polar orthorhombic HfO2 (space group Pca2_1), H interstitial complexed with interstitial O, charge 0, spin 1/2, about C1 symmetry, nucleus: O with 1 O at 2.05 Å and 3 Hf at 2.09 to 2.22 Å, 2.05 Å from the atom with the most spin / DFT-HSE06 (remark: this charge is never the stable one; the electron may be partly the host's own) / p-projected spin magnetization within the atom's PAW sphere: 0.359 electrons
α-Al2O3 (space group R-3c), N on O's site next to N on O's site, charge +1, spin 1/2, about C1 symmetry, nucleus: O with 4 Al at 1.85 to 2.00 Å, 2.68 Å from the atom with the most spin / DFT-HSE06 / p-projected spin magnetization within the atom's PAW sphere: 0.019 electrons
α-quartz SiO2 (space group P3_221), O-site C, charge -1, spin 1/2, about C1 symmetry, nucleus: O with 2 Si at 1.59 to 1.65 Å, 2.82 Å from the atom with the most spin / DFT-HSE06 / p-projected spin magnetization within the atom's PAW sphere: 0.015 electrons
MgO (space group Fm-3m), P on O's site, charge +1, spin 1, about D3d symmetry, nucleus: O with 6 Mg at 2.10 to 2.16 Å, 2.96 Å from the atom with the most spin, mean of 6 alike / DFT-HSE06 / p-projected spin magnetization within the atom's PAW sphere: 0.063 electrons
β-Si3N4, N-site Sb, charge -3, spin 1/2, on the N site with 3 Si at a mean 1.74 Å, about C1 symmetry, nucleus: N with 3 Si at 1.71 to 1.82 Å, 4.61 Å from the atom with the most spin / DFT-HSE06 (remark: this charge is never the stable one) / p-projected spin magnetization within the atom's PAW sphere: 0.014 electrons
O1 Zn1, O-site C, charge +1, spin 3/2, about C3v symmetry, nucleus: O with 4 Zn at 1.94 to 1.99 Å, 3.22 Å from the atom with the most spin, mean of 3 alike / DFT-HSE06 (remark: this charge is never the stable one) / p-projected spin magnetization within the atom's PAW sphere: 0.039 electrons
wurtzite GaN (space group P63mc), interstitial Fe, charge +3, spin 5/2, about C3v symmetry, nucleus: N with 4 Ga at 1.96 to 2.02 Å, 2.53 Å from the atom with the most spin, mean of 3 alike / DFT-HSE06 / p-projected spin magnetization within the atom's PAW sphere: 0.055 electrons
InGaZnO4 (space group P2/m), Sn on In's site next to a vacancy of In, Ga and Zn ordered in rows, charge -1, spin 1/2, on the In site with 6 O at a mean 2.19 Å and the In site with 6 O at a mean 2.19 Å, about C1 symmetry, nucleus: O with 1 Zn at 2.02 Å and 2 In at 2.23 Å, with the most spin / DFT-HSE06 / p-projected spin magnetization within the atom's PAW sphere: 0.724 electrons
Hf1 O4 Zr1 (space group Pc), Hf-site Si, polar orthorhombic phase, Hf and Zr in alternate (001) planes, charge -1, spin 1/2, about C1 symmetry, nucleus: O with 2 Zr at 2.06 to 2.14 Å and 1 Hf at 2.09 Å, 2.8 Å from the atom with the most spin / DFT-HSE06 / p-projected spin magnetization within the atom's PAW sphere: 0.015 electrons